Simulation summary

orthorhombic Al$_{4}$PtNiCo$_{10}$ in Imm2 by r²SCAN (remark: doubtful: it includes the strain energy of another functional's geometry) => mixing energy relative to Co$_{5}$NiAl$_{2}$ and Co$_{5}$PtAl$_{2}$ in the Amm2 structure 0.586 meV/atom